Formula & Space group & System & Theory & Result \\
\hline
Ru$_{2}$Mo$_{3}$Cr & R-3m & ε$_{biax}$ = +2.4% in the (11-20) plane, all other strains zero & r²SCAN & mean nearest-neighbour (NN) spacing 2.648 Å; d$_{min}$(Cr–first shell) 2.509 Å; longest Cr bond length in the first coordination shell 2.524 Å \\
rock-salt MgSe & Fm-3m & +1.5% biaxial strain in the (110) plane & SCAN & mean atomic volume 20.8 Å³/atom \\